Computed values

Q: What does harmonic transition-state theory on RPBE//rev-vdW-DF2 give for the dissociation of adsorbed CH3OH into adsorbed CH3O and H on Cl-precovered Mo(321) (7.2 Cl atoms per nm²) (1.11 nm² cell) (remark: any barrier to entering the layer is left out)?
A: The log10 γ (reaction probability per gas-phase collision with the surface, no blocking by the layer, 300 °C) is -5.9.

Task: estimate the HSE06 on r²SCAN geometries result for one impact of a neutral 15 eV Ar atom on amorphous InGaZnO4 (bare surface) (incident along the normal, on a line that passes 0.86 Å from O 2.0 Å below the top and 1.02 Å from Zn 2.0 Å below the top, slab at 0 K, at the moment of the greatest force on the projectile) (remark: not checked against measurements; one trajectory, not a mean; a learned potential made the glass).
Answer: potential energy referenced to the undisturbed surface and a distant projectile 9.32 eV

Q: What does r²SCAN+rVV10 give for the band of the bend of OH bonded to two Hf (mixed with the antisymmetric Hf-O stretch of O bonded to two Hf; the 4th highest in wavenumber of 4 such; one mode per cell) at the reacting site after the step O-H* + Hf(OMe)4 → O-Hf(OMe)3* + MeOH on hydroxylated (-111) surface of monoclinic HfO2 with 2.3 terminal OH/nm² and 2.3 bridging OH/nm² (1.3 nm² cell) (remark: the product may have lower forms)?
A: The portion of the band attributable to the stated motion is 73 %.

Q: What does B3LYP-D4/C-PCM with no outer waters give for [Cr(NO3)(OH)(H2O)4]⁺(aq) (octahedral, quartet, ligand bound by 1 O; ligand, in any protonation state: nitrate) (remark: a structure keeps a stray imaginary mode)?
A: The maximum harmonic vibrational wavenumber is 3798 cm^-1.

Task: estimate the PBE0-D3(BJ)/SMD//B3LYP-D4 with 12 explicit outer waters result for the 0/−1 couple of [WOF4(H2O)] in water (remark: the method's mean absolute error on like measurements is 0.19 V).
Answer: E°_red (vs. SHE) 0.11 V

Q: What does B3LYP-D4/C-PCM give for the second intermediate in the aqueous cleavage of the Si-Si bond of SiH(OH)-Si on an edge of a ten-atom cage cut from silicon and capped with H, as on a (100) face (a cluster model of silicon) by NH2O⁻ (3 further explicit waters, etchant at 1 mol/L, associative path; at this point: with the bond broken and a new group on the center)?
A: The internuclear distance of the scissile Si–Si bond to the leaving group is 4.351 Å.

Task: estimate the PBEsol ΔSCF on HSE06 geometries result for an O atom (bonded to 1 C at 1.42 Å and 1 Si at 1.68 Å with an angle of 116°; 1.4 Å from the defect's centre; 0.4 Å into the amorphous SiO2 from the interface) at a Si vacancy (charge +1; spin moment 1 μB; 0.7 Å into the 4H-SiC from the interface) in a stack of SiO2 film on (11-20)-oriented 4H-SiC (remark: atoms' shifts narrowly missed their lab check; one small model of the interface; includes a wider rearrangement of the stack; atoms move off their sites).
Answer: initial-state component of the O 1s CLS vs. the same atom in the defect-free cell 1.02 eV and final-state contribution to the O 1s core-level shift relative to the same atom without the defect -0.20 eV

Task: estimate the r²SCAN+rVV10 result for a single Ru adatom on the Cu(100) surface whose outermost layer is one-quarter Sn (remark: not checked against measurements; the search for paths was incomplete; a lower route may have been missed; a lower site may have been missed; the adatom is metastable, as it's lower once it enters or rearranges the surface; it may sink or react before it hops; the adatom is partly embedded, or the surface buckles under it; the added element's arrangement is assumed).
Answer: hopping barrier along the easiest diffusion direction 0.614 eV

Task: estimate the r²SCAN+rVV10 on rev-vdW-DF2 geometries result for an ordered monolayer of the sulfonic acid C8H18O3S (R-SO3H → RSO3* + H*, R = octyl, H* on a surface anion) on bare rutile TiO2(110) (remark: not checked against measurements; sensitive to the slab's thickness; a small difference, which magnifies errors).
Answer: differential reaction energy per molecule from 2.61 to 3.49 molecules/nm² (negative = favorable) -1.8 eV

Task: estimate the PBE0-D3(BJ)//ωB97X-D3(BJ) result for the gas-phase proton-transfer reaction B(CH3)3 + HI → BI(CH3)2 + CH4.
Answer: reaction enthalpy ΔHr (298 K) -72.9 kJ/mol

Task: estimate the ωB97M-V/SMD//B3LYP-D4 result for Si-Cl bond cleavage in Si(SiH3)3-Cl (cluster model of halogen-etched Si) by aqueous OH⁻ (6 further explicit waters, etchant at 1 mol/L, direct path with no adduct) (remark: this method missed its lab check; rough, as its top isn't a saddle).
Answer: free energy of activation ΔG_act (25 °C, max. rise from reactants or any prior minimum) 28.5 kJ/mol, log10 of the Eyring rate constant per bond (s⁻¹) at 25 °C and 1 M etchant 7.8 and log10 of the dilute-limit bimolecular TST rate constant per bond in M⁻¹ s⁻¹ at 25 °C 7.8

Task: estimate the r²SCAN result for an O atom (bonded to 1 In and 2 Ga; to 2 In and 2 Ga without the defect; 2.35 Å from the defect) at an O vacancy (charge +2; the missing O was bonded to 1 In and 2 Ga; nearest metals In at 1.9 Å, Ga at 2.5 Å, Ga at 2.6 Å, Ga at 3.0 Å and Ga at 3.3 Å) in amorphous mixed oxide of indium, gallium and zinc in the atomic proportions 2:3:1 (remark: not checked against measurements; a learned potential made the glass; without the cell's charged background, about 0.2 eV higher per unit of positive charge; with the core hole its sign may differ).
Answer: initial-state O 1s core-level binding energy shift relative to the O average in the defect-free film 0.41 eV and initial-state ΔBE(O 1s) vs. the same atom without the defect 0.43 eV

Q: What does PBEsol on HSE06 geometries give for a S–Li defect pair (S(N)–Li(Al)) in wurtzite AlN (P63mc, hexagonal) (charge 0, spin 1/2, about Cs symmetry, nucleus: Al with 4 N at 1.89 to 1.90 Å, 1.89 Å from the atom with the most spin) (remark: the isotropic part lacks core polarization)?
A: The ²⁷Al Fermi contact coupling A_iso is -18.1 MHz and the ²⁷Al anisotropic hyperfine constant b (A∥ = a + 2b) is 0.56 MHz.

Task: estimate the HSE06-D3(BJ)//r²SCAN+rVV10 result for the reaction Zr* + PEt3(g) → Zr(PEt3)* at a top Zr atom (originally bonded to 6 F; already out on the surface, 6.4 Å from its lattice site) on fluorinated monoclinic ZrO2(-111) surface at a F coverage of 18.0 nm⁻² (in a rebuilt form of the surface, 1.33 nm² cell) (remark: not checked against measurements; a state may be metastable; the surface has many rebuilt forms, and lower ones may exist; the surface is metastable, as it has a lower form).
Answer: ΔE_rxn for the ligand-uptake step -2.02 eV

Task: estimate the ωB97X-D3(BJ) result for the gas-phase abstraction Ti(CH3)2Cp2 + OH → Ti(CH2)(CH3)Cp2 + H2O.
Answer: first product's Hirshfeld charge on titanium 0.31 e, O-H bond length in the second product (bond formed by the reaction) 0.96 Å, Mayer bond order of the second product's new oxygen–hydrogen bond 1.00 and Hirshfeld charge of the oxygen atom in the second product -0.33 e

Task: estimate the harmonic transition-state theory on RPBE//rev-vdW-DF2 result for RhF6(ad) → RhF5(ad) + F(ad) on Al/Rh-terminated RhAl(110) precovered with 15.8 × 10¹⁴ Rh atoms/cm² (1.01 nm² cell) (remark: the surface itself rearranges; the program warned about an electronic state; may be too fast, as any rise to the separated fragments isn't counted).
Answer: lg(k_fwd/s⁻¹) at 200 °C 5.6, lg(k_fwd/s⁻¹) at 300 °C 6.8 and lg(k_fwd/s⁻¹) at 400 °C 7.7